DFT results

According to r2SCAN+rVV10, one HF molecule in amorphous Si₂₈B₆P₄O₇₅ (BPSG, 3 B : 2 P : 14 Si) (single-cell bottleneck in a ring containing 6 silicon, 1 boron and 7 oxygen atoms, center-to-nearest-atom distance 1.99 Å in the pristine glass, closest approach 1.60 Å between H and O) (remark: the glass is a bond-switching model; for the intact gas, which may also react with the glass) has a site-to-site jump distance across the barrier of 2.2 Å, a largest shift in position of a glass atom from before to after the hop of 0.6 Å, an activation energy for that single hop out of the shallower well (coarser computational settings) of 0.18 eV and a hopping barrier for that one jump from its deeper minimum, using coarser settings of 0.26 eV.
According to DFT (r2SCAN), a C-on-O substitution neighboring a Cl-on-O substitution in monoclinic Ga₂O₃ (ground-state configuration in each charge state) (remark: not checked against measurements) has an algebraically smallest eigenvalue of Pij, the elastic dipole tensor, in the +1 charge state with EF at the valence-band edge (positive if the crystal expands) of 9.1 eV, an intermediate principal double-force moment of the defect (elastic dipole, positive = expansive), charge +1, Fermi level at the top of the valence band of 20.0 eV and a highest elastic dipole principal value for the defect with charge +1, Fermi level at the top of the valence band (expansion positive) of 22.1 eV.
According to transition-state theory on optB88-vdW//r2SCAN+rVV10, RuO4 adsorbed on a full inhibitor layer of butylamine (bound by BuNH2 → C4H10N* + ½ H2; 5.6 per nm²), less one molecule per cell, on bare TiN(100) slab (1.78 nm² slab cell, gas phase at 10 Pa) (remark: not checked against measurements; the adsorbed precursor has a lower state, perhaps behind a barrier; with estimated vibrations) has a log10(θ) at adsorption-desorption equilibrium for the intact molecule, 250 °C, reactions ignored of 0.0.
According to rev-vdW-DF2 on r2SCAN+rVV10 geometries, one Ar atom in P-doped silica glass (PSG, atomic P/Si = 1/8, Si₃₂P₄O₇₄ supercell) (most favorable site in one cell, center to nearest glass atom 2.88 Å before insertion, shortest contact after insertion 2.95 Å for Ar–O) (remark: not checked against measurements; the glass is a bond-switching model) has an E(host + dissolved gas) − E(host) − E(free gas) of 0.00 eV.
According to ωB97M-V/SMD//B3LYP-D4, the aqueous cleavage of the Si-O bond of Si(OH)3-OSi(OH)3 (a cluster model of SiO2) by H3PO4 with H3O⁺ (3 further explicit waters, etchant at 1 mol/L, its parts already together, associative path) (remark: this method missed its lab check) has a gas-phase electronic term ΔE‡_gas of the Gibbs energy of activation at 25 °C of -40.0 kJ/mol, a continuum solvation contribution to the Gibbs energy of activation at 25 °C of 37.8 kJ/mol, a zero-point correction to the Gibbs free energy barrier at 25 °C of 3.2 kJ/mol, a finite-temperature enthalpy correction to the Gibbs free energy barrier (without ZPVE) at 25 °C of -6.0 kJ/mol and a −TΔS‡ at 25 °C of 70.1 kJ/mol.
According to DD-RSH-CAM, a Si interstitial defect in ordered In₀.₁₂₅Al₀.₈₇₅N (#8) (alloy with an ordered atomic arrangement) (remark: a lower state may be missing; the guest may have taken a host atom's site; this method missed its lab check) has a highest stable charge state of 4 e.
According to ωB97M-V//ωB97X-D3(BJ), the gas-phase dissociation CuH(acac)⁻ → CuH + acac⁻ (acac: acetylacetonato) (remark: not checked against measurements; the double hybrid and the other functionals disagree) has a dissociation energy D_0 of 1.75 eV.
At the DFT (r2SCAN) level, an O atom (bonded to 1 Ga and 3 Zn; 2.90 Å from the defect) at interstitial H (charge -1; as a hydroxyl; nearest metals Zn at 2.5 Å, Zn at 2.6 Å, In at 2.7 Å, In at 2.8 Å and Zn at 2.9 Å) in a-In–Ga–Zn–O with cation ratio In:Ga:Zn = 1:1:4 (remark: such values missed their lab check; a learned potential made the glass; it may ionize in a larger cell; metals trap two of the electrons, and in HSE06 such forms are almost never as stable as charge +1) shows a C_Q (e²qQ/h) of ¹⁷O of 2.51 MHz and a quadrupolar asymmetry parameter ηQ of 0.43.
At the LAK on r2SCAN geometries level, a Ga atom (bonded to 4 O; to 5 O without the defect; 2.11 Å from the defect) at an O vacancy (charge +2; the missing O was bonded to 1 In and 2 Ga; nearest metals Ga at 2.1 Å, In at 2.1 Å, Ga at 2.2 Å, Ga at 2.6 Å and Ga at 3.4 Å) in amorphous InGaO_x (In/Ga = 1/2) (remark: such values missed their lab check; a learned potential made the glass; includes a lasting rearrangement of the glass) shows a ⁷¹Ga C_Q of 21.2 MHz.
At the HISS level, an Ir interstitial defect in monoclinic HfO₂ (#14) (overall spin moment 0 μB when the defect charge is +1, 1 μB when it is 0) (remark: one charge is never the lowest (negative U); such values missed their lab check) shows a vertical photoionization energy for electron emission from charge state 0 of 2.88 eV.
According to scalar-relativistic Hartree-Fock, an isolated neutral Ni–Ni atom pair (lowest potential curve found, separated-atom asymptote set to zero) (remark: not checked against measurements) has an E_int at R = 0.25 Å of 8305.9 eV, an E_int at R = 0.3 Å of 5374.8 eV, an E_int at R = 0.35 Å of 3671.5 eV, an E_int at R = 0.4 Å of 2525.2 eV, an E_int at R = 0.45 Å of 1721.9 eV and an E_int at R = 0.5 Å of 1198.9 eV.
According to transition-state theory on ωB97M-V//r2SCAN+rVV10, the reaction SiCl2(g) + H* → SiHCl2* (insertion in a surface bond) at a surface Si atom on H-passivated Si(111) (1.15 nm² simulation cell) (remark: not checked against measurements) has a decadic logarithm of the rate per available site in 1/s, from the gas phase over the barrier, at 1 Torr and 400 °C of -1.5, a decadic logarithm of the rate per available site in 1/s, from the gas phase over the barrier, at 1 Torr and 600 °C of -0.7, a decadic logarithm of the rate per available site in 1/s, from the gas phase over the barrier, at 1 Torr and 800 °C of -0.2, a decadic logarithm of the rate per available site in 1/s, from the gas phase over the barrier, at 1 Torr and 1000 °C of 0.1, a base-10 logarithm of the rate constant (s⁻¹) at 400 °C, with the adsorbed state as the initial state of 7.6 and a base-10 logarithm of the rate constant (s⁻¹) at 600 °C, with the adsorbed state as the initial state of 8.6.